Calculated properties

the aqueous equilibrium [Cu(H2O)4]⁺ ⇌ [Cu(OH)(H2O)] + 2 H2O + H⁺ by ωB97M-V/SMD//B3LYP-D4 with 12 explicit outer waters (remark: this method missed its lab check; the method's mean absolute error on like measurements is 1.6 log units) → negative base-10 logarithm of the acid dissociation constant at 25 °C 8.2, standard free energy of reaction (ΔG°_r, 25 °C) 46.8 kJ mol⁻¹
amorphous HfO2 with 6.7 OH per nm², carrying the product of MoCl5 → MoCl4* + Cl*, H2 adsorbed, 1.19 nm² cell by optB88-vdW//r2SCAN+rVV10 (remark: not checked against measurements; one patch of a glass that a learned potential made) → E_ads of the molecule (negative = bound) -0.04 eV
α-cristobalite SiO2(101) terminated by 4.9 non-geminal single silanol groups per nm², reaction O-SiMe3* + Si2Cl6 → O-Si(SiCl3)Cl2* + SiMe3Cl (inhibitor's displacement; following O-H* + SiMe3(NMe2) → O-SiMe3* + HNMe2; the grafted Si is bonded to one O of the surface; SiCl3 = trichlorosilyl), 1.63 nm² surface cell by RPBE//r2SCAN+rVV10 (remark: not checked against measurements) → adsorption energy before reaction, E(adsorbed) − E(separated) 0.51 eV, reaction energy ΔE, separated reactants → separated products 0.01 eV, reaction energy to the adsorbed product state, referenced to the separated reactants, before desorption 0.26 eV, E_des of the gaseous product -0.25 eV
a-InGaZnO4 model prepared by cooling at 270 K/ps, Ga atom (bonded to 4 O; 3.36 Å from the defect) at interstitial H (charge -1; as a hydroxyl; nearest metals Zn at 2.5 Å, In at 2.7 Å, Ga at 2.9 Å, In at 3.0 Å and In at 3.0 Å) by r²SCAN (remark: such values missed their lab check; a learned potential made the glass; it may ionize in a larger cell; metals trap two of the electrons, and in HSE06 such forms are almost never as stable as charge +1; the sign means little, as η is near 1) → ⁷¹Ga quadrupolar coupling constant C_Q -11.7 MHz, η (EFG) 0.93
loss of one Cl atom from adsorbed Al(CH3)Cl2 to the Rh(111) surface, leaving Al(CH3)Cl* and Cl* by r2SCAN+rVV10//rev-vdW-DF2 (remark: this method puts whole depositions too far uphill; the slab's lower magnetic state isn't used) → energy change of the surface reaction, each species adsorbed on its own -0.23 eV
Si–Ge bond oxidation in Si(GeH3)(OH)2-GeH3 (SiGe cluster model) by aqueous H2O2, microsolvated by 3 additional H2O, c(etchant) = 1 mol/L, oxidation in multiple steps by LC-ωPBE-D3(BJ)/SMD//B3LYP-D4 (remark: this method missed its lab check; the change with temperature is unreliable; ωB97M-V's barriers for Ge and SiGe are far above those from measured etch rates) → log10 k (Eyring, per bond, k in s⁻¹, 80 °C, 1 M etchant) -6.9
gas-phase conversion of ZrCl4 to Zr(CH3O)Cl3 via protonolysis by CH3OH with release of HCl by ωB97M-V//ωB97X-D3(BJ) (remark: this method missed its lab check on activation energies) → enthalpy of the singlet transition state relative to the separated reactants at 298 K -1.8 kJ mol⁻¹
hydroxyl-covered anatase TiO2(001) with a terminal OH density of 4.7 × 10¹⁴ cm⁻², C atom (in C9H21O3Ti; bonded to 3 H and C; one of 6 alike) of the adsorbed product of the step O-H* + Ti(OiPr)4 → O-Ti(OiPr)3* + iPrOH, surface concentration Γ = 0.78 nm⁻² by r2SCAN ΔSCF on r2SCAN+rVV10 geometries (remark: not checked against measurements; the real surface's full reconstruction is left out; the product may have lower forms) → core-level C 1s binding-energy shift (relative to C bonded to 3 H and C in gaseous Ti(OiPr)4) -0.47 eV, initial-state part of the C 1s shift (relative to C bonded to 3 H and C in gaseous Ti(OiPr)4) 0.41 eV, final-state (screening) part of the C 1s shift (relative to C bonded to 3 H and C in gaseous Ti(OiPr)4) -0.88 eV
reaction Zr(N(CH3)2)* → Zr(CH3NCH2)* + H* on Si-terminated ZrSi2(021) (axes c < a < b) by rev-vdW-DF2 (remark: this method missed its lab check; the barrier may be too low, as DFT didn't follow the whole path) → energy barrier for the surface reaction from the adsorbed initial state 0.93 eV
gaseous NiHBr, name: bromohydridonickel by CCSD(T)//ωB97X-D3(BJ) (remark: not checked against measurements) → vertical IE 10.37 eV, adiabatic ionization energy (rearranged cation) 8.19 eV, vertical electron affinity (VEA) 2.47 eV, adiabatic electron affinity EA_ad 2.67 eV, VDE (anion) 2.74 eV
hexagonal zinc oxide in P63mc, F solute atom at an O lattice site near the I2 SF on (0001), defect charge of +1 by r²SCAN (remark: not checked against measurements) → dopant segregation energy at the site closest to the fault plane, taken from the side of the polar fault with the lower dopant energy, negative values meaning segregation is favored 0.064 eV, dopant segregation energy at the most favorable site near the fault, taken from the side of the polar fault with the lower dopant energy, negative values meaning segregation is favored 0.000 eV
amorphous In-Ga-Zn oxide (In:Ga:Zn = 2:1:1), O atom (bonded to 2 In and 2 Zn at 1.98 to 2.23 Å), defect-free, quenched sample 2 by r2SCAN with semicore states (remark: such values missed their lab check; a learned potential made the glass) → ¹⁷O C_Q -1.85 MHz